Compound & Functional & Remark & Vacancy-mediated migration barrier of substitutional Zn on Ir sites, as an Zn–vacancy pair [eV] \\
\hline
Zn migration in bulk Ir & r2SCAN & this method missed its lab check & 2.48 \\